First-principles data

InSbSe₂ in C2/m by r2SCAN → density 5.364 g/cm³, mean distance to the nearest neighbour 2.674 Å, lattice constant a 17.45 Å, lattice constant b 4.074 Å, lattice constant c 6.878 Å, β of the conventional cell 92.77 °
SrGaTaO₅ in C2/c by HSE06 → calculated band gap 5.2 eV
CrNb₄ in C2/m by r2SCAN → volume 17 Å³/atom
BaIr₂Ga₅ in Immm, under +1.5% shear between [001] and [100] by PBEsol → density of states within about 0.2 eV of the Fermi level 0.447 states/eV per atom, energy relative to the unstrained cell 0.459 meV/atom, shear stress 0.495 GPa
MoCo₃Si₄ in R3 by r2SCAN → energy of formation -0.3 eV/atom
Sc₅MnPd₄ in P4/mmm, non-spin-polarized by HSE06 → density of states within about 0.4 eV of the Fermi level 0.554 states/eV per atom
YIr₂Zn₃ in P6/mmm by r2SCAN → volume 17 Å³/atom
Hg₅BeSe₅Te in Pmm2 by r2SCAN → volume 28 Å³/atom
Rh₃Ni₂Cu in P3m1 by LDA (VWN) → net moment 0.3 μB/atom
Ta₃TiRh₄Cu₁₆ in P4̄3m, at 8 GPa by r2SCAN → lattice constant a 6.631 Å, density 11.50 g/cm³, mean distance to the nearest neighbour 2.465 Å, shortest distance from Ta to its first shell of neighbours 2.749 Å, longest distance from Ta to its first shell of neighbours 2.861 Å, change in volume -3.521 %
NaPbCoH₆ in Cm by PBEsol+DMFT → largest lasting moment of a d shell in the paramagnet 0.000 μB, largest instantaneous moment of a d shell 1.233 μB
MgInSnPb in P4mm by SevenNet-l3i5 (machine-learned potential) (remark: doubtful: it relaxed to a cell whose proportions differ from the given one's by over 8%) → elastic constant C44 1.82 GPa, Poisson's ratio (Hill average) 0.463, longitudinal speed of sound in a polycrystal 2.464 km/s, transverse speed of sound in a polycrystal 0.649 km/s, elastic Debye temperature 73.34 K
Cs3ScF6 in Fm-3m, on the lattice of Cs3TbF6 by B1WC → calculated smallest direct gap 7.761 eV
C₆H₈Al₂O₄ in P1̄, ε_[001] = +1%, uniaxial by rVV10 → energy relative to the unstrained cell 0.023 meV/atom, uniaxial stress, positive in tension 0.071 GPa
RbMgAgTe₂ in I4̄m2 by TM → volume 31 Å³/atom
In₃BP₃As in P3m1 by MACE-MPA-0 (machine-learned potential) → elastic constant C11 19.09 GPa, elastic constant C12 128.5 GPa, elastic constant C13 46.25 GPa, elastic constant C33 138.0 GPa, elastic constant C44 13.49 GPa
Pt5S8Se2 in P-3m1 by SevenNet-0+D3(BJ) (machine-learned potential) → volume 18 Å³/atom
Hg₂Ge₂SeS in P2₁/m by HSE06 → calculated band gap 0.0 eV
CaNbO₂ in R3̄m by PBEsol+SOC → density of states within about 0.4 eV of the Fermi level 0.291 states/eV per atom
La₂Mn₂O₅ in Pbam, under +4.5% shear between [001] and [010] by PBEsol → net moment 0.8 μB/atom
Al₅InNP₃As₂ in Pm by r2SCAN → density 3.486 g/cm³, mean distance to the nearest neighbour 2.254 Å, lattice constant a 6.634 Å, lattice constant b 3.827 Å, lattice constant c 9.504 Å, β of the conventional cell 90.39 °
Ag₂CuIn₉ in C2/m by r2SCAN → volume 24 Å³/atom
CeIr₂P₂ in I4/mmm by PET-OMat-S (machine-learned potential) (remark: without LO-TO splitting) → top optical phonon 423 cm-1
SrPt₂SbGe in P4/nmm by r2SCAN+SOC → energy of formation -0.8 eV/atom
Ta₅S₈ in C2/m, +2.4% isotropic strain within the (100) plane by r2SCAN+D3(BJ) → lattice constant a 25.12 Å, lattice constant b 3.330 Å, lattice constant c 5.882 Å, density 8.031 g/cm³, mean distance to the nearest neighbour 2.464 Å, shortest distance from S to its first shell of neighbours 2.436 Å
ZnGeP₂ in R3m by rSCAN → density of states within about 0.2 eV of the Fermi level 0.083 states/eV per atom
LaYIn₂O₆ in P4/mmm by mBEEF → calculated band gap 2.0 eV
TaWZrS6 in Cm by BEEF-vdW → calculated band gap 0.0 eV
Hg₃Zn₂S₅ in I4̄m2, ε_[001] = +0.5%, uniaxial by HSE06 → lattice constant a 4.014 Å, lattice constant c 29.11 Å, density 6.322 g/cm³, mean distance to the nearest neighbour 2.446 Å, shortest distance from S to its first shell of neighbours 2.375 Å, longest distance from S to its first shell of neighbours 2.555 Å
Ba₂OsBiO₆ in R3̄ by PBEsol (remark: doubtful: the cell is unstable against strain in DFT) → elastic constant C11 168.4 GPa, elastic constant C12 153.9 GPa, elastic constant C13 104.9 GPa, elastic constant C33 181.4 GPa, elastic constant C44 18.01 GPa
Mg₃Y₂Lu₂Co₂ in Pm by HISS → density of states within about 0.4 eV of the Fermi level 0.554 states/eV per atom
Rb₃TeO₃F₃ in R3, same cell size and shape as Cs₃TeO₃F₃ by PBEsol → shear modulus (Hill average) 9.59 GPa, Young's modulus (Hill average) 23.73 GPa, elastic constant C11 33.48 GPa, elastic constant C12 11.50 GPa, elastic constant C13 9.79 GPa